First-principles data

Zr8CoNi3 (P422)
functional: PET-OMat-S (machine-learned potential)
V/N: 18 Å³ per atom